LiAgGa₂Te₄ [I4̄] / DD-RSH-CAM with spin-orbit coupling / theoretical band gap: 2.10 eV
BiAl₂S₄ [P4/nnc] / HSE06 / theoretical band gap: 3.36 eV